Computed values

- NiCl2 + SiHCl3 → NiH(SiCl3)Cl2 (gas phase, oxidative addition): ωB97X-D3(BJ) (remark: a species has a lower, rearranged form; a species has a lower isomer; a species is a high-lying quintet, not what would really form) reaction entropy ΔSr (298 K, 1 bar) -105.2 J/(mol K), ΔZPVE from reactants to products -13.0 kJ/mol
- reaction of SiH2I2 with (CH3)3CNH2 to form SiH2INHC(CH3)3 and HI in the gas phase: ωB97X-D3(BJ) reaction entropy ΔSr (298 K, 1 bar) -25.7 J/(mol K), ΔZPVE from reactants to products -11.6 kJ/mol
- gas-phase ligand exchange between NiCl2 and AlH(CH3)2 to form NiHCl and Al(CH3)2Cl: ωB97X-D3(BJ) reaction entropy ΔSr (298 K, 1 bar) 16.0 J/(mol K), ΔZPVE from reactants to products -2.0 kJ/mol
- CoH(PF3)3 + NH3 → CoH2(NH2)(PF3)3 (gas phase, oxidative addition): ωB97X-D3(BJ) (remark: a species has a lower, rearranged form; the path may end in a higher isomer of the product; a species is a high-lying quintet, not what would really form) reaction entropy ΔSr (298 K, 1 bar) -111.2 J/(mol K), ΔZPVE from reactants to products -16.0 kJ/mol